Calculated properties

- InGaSeS [P-3m1]: r2SCAN+rVV10 hydrostatic pressure coefficient of the energy gap -17.0 meV/GPa, theoretical band-gap deformation potential dE_g/d ln V 0.47 eV, theoretical hydrostatic deformation potential of the lowest direct gap (dE/d ln V) 0.47 eV, K 27.8 GPa
- Mg<sub>30</sub>AlVO<sub>32</sub> [P4/mmm]: r2SCAN+U hydrostatic pressure coefficient of the energy gap 7.5 meV/GPa, theoretical band-gap deformation potential dE_g/d ln V -1.24 eV, d(log moment)/d(log volume) -0.24, K 164 GPa
- Mn2(BO3)F [Pnma]: r2SCAN+U hydrostatic pressure coefficient of the energy gap 2.0 meV/GPa, theoretical band-gap deformation potential dE_g/d ln V -0.23 eV, theoretical hydrostatic deformation potential of the lowest direct gap (dE/d ln V) -0.23 eV, d(log moment)/d(log volume) 0.07, K 116 GPa
- beta-lithium phosphate: DFT-r2SCAN hydrostatic pressure coefficient of the energy gap 84.5 meV/GPa, theoretical band-gap deformation potential dE_g/d ln V -6.53 eV, theoretical hydrostatic deformation potential of the lowest direct gap (dE/d ln V) -6.66 eV, K 77.3 GPa
- M′-type neodymium tantalate: DFT-r2SCAN (remark: 4f levels left out) hydrostatic pressure coefficient of the energy gap 8.0 meV/GPa, theoretical band-gap deformation potential dE_g/d ln V -1.25 eV, theoretical hydrostatic deformation potential of the lowest direct gap (dE/d ln V) -2.48 eV, K 156 GPa
- Cu<sub>2</sub>(OH)<sub>3</sub>Cl (copper oxychloride) [P2<sub>1</sub>/m]: r2SCAN+rVV10 hydrostatic pressure coefficient of the energy gap 24.7 meV/GPa, theoretical band-gap deformation potential dE_g/d ln V -1.16 eV, theoretical hydrostatic deformation potential of the lowest direct gap (dE/d ln V) -0.26 eV, d(log moment)/d(log volume) -0.04, K 47.2 GPa
- ordered Mg<sub>0.2</sub>Cd<sub>0.8</sub>Se [I-4]: r2SCAN+rVV10 hydrostatic pressure coefficient of the energy gap 50.0 meV/GPa, theoretical band-gap deformation potential dE_g/d ln V -2.67 eV, theoretical hydrostatic deformation potential of the lowest direct gap (dE/d ln V) -2.67 eV, K 53.3 GPa
- C<sub>14</sub>H<sub>10</sub>Li<sub>2</sub>O<sub>6</sub> [P2<sub>1</sub>/c]: r2SCAN+rVV10 hydrostatic pressure coefficient of the energy gap -140 meV/GPa, theoretical band-gap deformation potential dE_g/d ln V 2.91 eV, theoretical hydrostatic deformation potential of the lowest direct gap (dE/d ln V) 3.30 eV, K 20.8 GPa